DFT results

Within DFT-PBE, the (010) surface of PtNi2 (P21/m) (6.7 Å film) is found to have a surface energy per unit area of 2.04 J/m^2.

alpha-quartz O$_{2}$Si (0001) (No. 154) (7.3 Å film) was studied in PBE+D4 (remark: doubtful: it includes the strain energy of another functional's geometry), where its surface energy per unit area equals 2.41 J/m^2. Measurements on O2Si (quartz, P3121) find a mean surface energy of 0.78 J/m² (powder).

Within MACE-MPA-0 (machine-learned potential), the (010) surface of FeNiB2 (Amm2) (7.3 Å film) is found to have a surface energy per unit area of 2.67 J/m^2.

AlGa$_{2}$N$_{3}$ (100) (No. 44) (4.7 Å film) was studied in PBE+D3(BJ) (remark: doubtful: it includes the strain energy of another functional's geometry), where its surface energy per unit area equals 2.40 J/m^2.

Within DFT-PBEsol, the (001) surface of Ta2NbC3 (Immm) (18.9 Å film) is found to have a surface energy per unit area of 3.69 J/m^2.

Al$_{2}$BaTe$_{4}$ (100) (No. 97) (12.7 Å film) was studied in PET-MAD-S 1.6+D3(BJ) (machine-learned potential), where its surface energy per unit area equals 0.30 J/m^2.

Within DFT-r2SCAN, In$_{6}$Sn (110) (No. 12) (9.7 Å film) (remark: doubtful: it includes the strain energy of another functional's geometry) is found to have a surface energy per unit area of 0.33 J/m^2.

scheelite-type IKO$_{4}$ (001) (6.5 Å film) was studied in DFT (LDA) (remark: doubtful: it includes the strain energy of another functional's geometry), where its surface energy per unit area equals 0.26 J/m^2.

The (100) surface of ThBi2 (P4/nmm) (11.3 Å film) was studied in r2SCAN+SOC (remark: doubtful: it includes the strain energy of another functional's geometry), where its surface energy per unit area equals 0.87 J/m^2.

The (001) surface of B-Ta2O5 (C2/c) (8.0 Å film) was studied in DFT-r2SCAN, where its surface energy per unit area equals 1.72 J/m^2.

Within DFT-PBEsol, AlAs$_{2}$Ga (11-20) (No. 156) (8.0 Å film) is found to have a surface energy per unit area of 0.66 J/m^2.

Within DFT (LDA), CdSe$_{2}$Zn (11-20) (No. 160) (16.8 Å film) (remark: doubtful: it includes the strain energy of another functional's geometry) is found to have a surface energy per unit area of 0.41 J/m^2.